Calculated properties

crystal, case, method, remark, result
a-HfSiO4, "one N2 molecule, most stable site in a single supercell, center 2.97 Å from the nearest unperturbed host atom, shortest guest–host distance d(N–O) = 2.84 Å", r2SCAN+rVV10, not checked against measurements; a learned potential made the glass, "insertion energy (from the gas phase, negative when bound) -0.34 eV; zero-point energy correction to the solution energy 0.04 eV"
HfO2 (polar orthorhombic Pca2₁) doped with Al on 6.25% of the cation sublattice and charge-balanced by vacancies on 1.56% of O sites, "(111) epitaxial film, biaxial strain of +2%, alloy modelled by one Hf30Al2O63 SQS, spatially uniform switching via a tetragonal structure", r2SCAN+rVV10, the tetragonal structure is distorted, volume per cation site at the transition state 33.53 Å³; computed band-gap energy (at the transition state) 4.36 eV
zinc blende AlN with Y on 41.7% of the cation sites, "stress-free, one quasi-random Al28Y20N48 cell", LDA, not checked against measurements, unit-cell edge length a 4.675 Å
gaseous RhH(CH3O)Cp(CO), -, ωB97X-D3(BJ), -, permanent dipole moment 3.45 D